DFT results

At the DFT-PBEsol level, the (0001) surface of Ru3Co [P63/mmc] (8.3 Å film) shows a surface formation energy of 2.94 J/m2.

According to r²SCAN+D3(BJ), the (100) face of tetragonal Y3Pd2 [P4/mbm] (t_film = 15.4 Å) has a near-Fermi-level density of states (DOS, window half-width ≈ 0.2 eV) of 0.930 states/eV per atom.